First-principles data

amorphous InGaZnO4 of low density (4.75 g/cm³), O atom (neighbours Ga at 1.83 Å (which has 3 O), Ga at 1.85 Å (4 O), In at 2.46 Å (5 O); 2.86 Å from the defect) at an O vacancy (charge +1; the missing O was bonded to 2 In, 1 Ga and 1 Zn; nearest metals Ga at 2.1 Å, In at 2.1 Å, Zn at 2.6 Å, In at 2.6 Å and Zn at 3.5 Å) by r2SCAN (remark: not checked against measurements; a learned potential made the glass; this form is never the stable one in HSE06) → isotropic ¹⁷O hyperfine coupling -64.1 MHz, principal ¹⁷O hyperfine value (smallest in size) -47.5 MHz, principal ¹⁷O hyperfine value (middle in size) -47.9 MHz, principal ¹⁷O hyperfine value (largest in size) -96.8 MHz